Calculations on a neutral Sn vacancy (next to 6 S) in a sheet of TaSn3S6Se2 (36-atom cell) with HSEsol (remark: doubtful) yield an electron work function of 6.63 eV.